First-principles data

Task: estimate the PBEsol result for orthorhombic Sc₆GaN₇ (Immm) (ε_biax = +0.5% in the (100) plane).
Answer: longest distance from N to its first shell of neighbours 2.245 Å and strain normal to the (100) plane -0.229 %